Calculated properties

Crystal, Space group, System, Theory, D(E) averaged from about 0.4 eV below to about 0.4 eV above E_F [states/eV per atom]
ScRhAu2, P4/mmm, "Lu substituting for Sc, 1 in 8", r2SCAN-L, 0.181